DFT results

Q: What does PBE0 give for ordered MgBr1.5I0.5 (P3m1)?
A: The calculated max. energy gap near EF is 4.766 eV and the calculated energy of the lowest unoccupied state relative to the highest occupied state is 4.766 eV.

Q: What does PBEsol give for the neutral nitrogen self-interstitial in trigermanium tetranitride (I-43d) (28-atom host supercell)?
A: The calculated max. energy gap near EF is 0.343 eV and the calculated energy of the lowest unoccupied state relative to the highest occupied state is 0.056 eV.

Q: What does HSE06 give for Sb substituting for Si (site 2 of 3) in a sheet of Si3H (1 in 24)?
A: The calculated max. energy gap near EF is 1.066 eV and the calculated energy of the lowest unoccupied state relative to the highest occupied state is 0.000 eV.

Q: What does HSE06 give for arsenic substituting for sulfur (next to 3 Hf) in HfZrS2Se2 (P3m1) (1-in-8 doping, with +2.4% equibiaxial strain parallel to (0001)) (remark: doubtful)?
A: The calculated max. energy gap near EF is 0.588 eV, the net spin magnetisation per cell is 0.500 Bohr magnetons and the maximum spin magnetic moment on a single atom is 0.107 Bohr magnetons.

Task: estimate the HSE06@PBE result for a neutral vacancy on the selenium sublattice (next to 3 Sb) in GeBiSbSe4 (R3m) (28-atom host supercell).
Answer: calculated max. energy gap near EF 0.568 eV and calculated energy of the lowest unoccupied state relative to the highest occupied state 0.568 eV

Task: estimate the RPBE+D3 result for a neutral gallium-on-indium antisite defect in InGa3Te2Se2 (P3m1) (32-atom host supercell).
Answer: calculated max. energy gap near EF 0.259 eV and calculated energy of the lowest unoccupied state relative to the highest occupied state 0.259 eV

Task: estimate the revPBE+D3(BJ) result for InGa4AlAs6 (P3m1).
Answer: calculated max. energy gap near EF 0.309 eV and calculated energy of the lowest unoccupied state relative to the highest occupied state 0.309 eV

Task: estimate the HSE03 result for phosphorus substituting for oxygen (site 3 of 3) in TiSi2O6 (C2) (16.7% P doping) (remark: doubtful).
Answer: calculated max. energy gap near EF 1.729 eV